Calculations on ordered MgS₀.₅Te₀.₅ (space group R3m) (+3% (0001) biaxial strain) with AM05 yield a calculated smallest direct gap of 1.660 eV.

Calculations on VTaCN (space group P6̄m2) with PBEsol yield a compression modulus of 276 GPa.